Simulation summary

According to DFT (PBEsol), tetragonal LiNaO (P4/nmm) has an energy of formation of -1.27 eV/atom.
According to DFT (r2SCAN), cubic SrCaGe (F-43m) has an energy of formation of -0.67 eV/atom.
At the MACE-MPA-0 (machine-learned potential) level, hexagonal Sr2Ag6Al3Ga (P-6m2) shows an energy of formation of -0.24 eV/atom.
According to hybrid DFT (HSE06), In3BN2P2 (Pm) (remark: doubtful: it includes the strain energy of another functional's geometry) has an energy of formation of -0.02 eV/atom.
At the DFT (r2SCAN) level, trigonal ordered Hg0.5Zn0.5Se (P3m1) shows an energy of formation of -0.51 eV/atom.
According to DFT (LDA), hexagonal CaMg6Y (P-6m2) (remark: doubtful: it includes the strain energy of another functional's geometry) has an energy of formation of -0.09 eV/atom.
At the vdW-DF3-opt2 level, InGa4N5 (R3m) (remark: doubtful: it includes the strain energy of another functional's geometry) shows an energy of formation of -0.42 eV/atom.
According to PET-OMat-S (machine-learned potential), tetragonal BaAgGaSn2 (I4mm) has an energy of formation of -0.45 eV/atom.